Simulation summary

| Compound | Symmetry | Method | Magnetic moment [μB per atom] |
|---|---|---|---|
| trigonal CsCrVCl6 | P3m1 | r2SCAN+U+rVV10 | 0.0 |